formula	system	theory	H-Si Mayer bond order (extra bond between the reactants)	Hirshfeld charge of the first reactant fragment [e]
the product complex of the gas-phase ligand exchange WH(CH3)5 + SiH4 → WH2(CH3)4 + SiH3CH3	singlet	ωB97X-D3(BJ)	0.28	-0.01